* fully H-covered Si(110) surface (one terminal H per first-layer Si), band of the Si-H stretch of SiH bonded to three Si (5 modes per cell) at the reacting site before the step Si-H* + MoO2Cl2 → Si-MoO2Cl* + HCl, 1.3 nm² supercell: r2SCAN+rVV10 intensity-weighted average harmonic wavenumber 2142 cm^-1, anharmonic wavenumber estimated from a Morse potential 2062 cm^-1, ω_harm (D in place of H) 1540 cm^-1